Within r²SCAN+rVV10, a neutral W vacancy (next to 6 Se) in Ta2W2SSe7 [P3m1] (48-atom cell) is found to have a density of states within about 0.4 eV of the Fermi energy of 0.473 states/eV per atom.

Fe2GeO5 [Cmcm] was studied in GGA-PBEsol, where its density of states within about 0.4 eV of the Fermi energy equals 0.552 states/eV per atom, its spin polarisation near the Fermi level equals -34.63 % and its largest single-site spin moment (m_max) equals 3.162 Bohr magnetons.

Ag3CaSrBaO6 [Cm] was studied in GGA-PBEsol, where its density of states within about 0.4 eV of the Fermi energy equals 0.169 states/eV per atom and its max. Γ phonon freq. (computed cell) equals 551.3 cm^-1.

Within r²SCAN, Y3Sc3RhPb2 [P-62m] (remark: doubtful: the average over energy may be far from the value at the Fermi level itself, and can even change the other way) is found to have a density of states within about 0.4 eV of the Fermi energy of 1.012 states/eV per atom.

Within HSE, the point defect Cd_{Bi} in Bi2VHf6 [P31m] (sublattice concentration 1/6) is found to have a density of states within about 0.4 eV of the Fermi energy of 0.573 states/eV per atom.

Te substituting for Se in CoSe [P-3m1] (1 in 18) was studied in HISS (remark: doubtful: the cells may be in different spin or electronic states, so their differences needn't come from the stated change), where its density of states within about 0.4 eV of the Fermi energy equals 0.415 states/eV per atom.

Zn4Ni2ScY5 [C2/m] was studied in GGA-PBEsol, where its density of states within about 0.4 eV of the Fermi energy equals 0.707 states/eV per atom, its Voigt–Reuss–Hill shear modulus equals 37.31 GPa, its Hill-averaged Young's modulus equals 96.27 GPa, its max. Γ phonon freq. (computed cell) equals 213.3 cm^-1, its νH equals 0.290 and its vL (polycrystal) equals 4.588 km/s.

The point defect Mn_{Mo} in Mo2Ta3 [I4/mmm] (sublattice concentration 1/10) was studied in OFR2, where its density of states within about 0.4 eV of the Fermi energy equals 0.854 states/eV per atom.